DFT results

Q: What does GGA-PBEsol give for diffusion of the interstitial N along the coincidence interface of C54 TiSi2(001) with Si-terminated 3C-SiC(111) (matched at 3:7 surface cells, rotated by 10.7°, SiC strained by 1.6% and 1%, with a the shortest axis and c the longest) (remark: the same calculation in r2SCAN missed its lab check; an idealized interface)?
A: The segregation energy from the same defect in bulk TiSi2 (negative if bound) is -2.32 eV.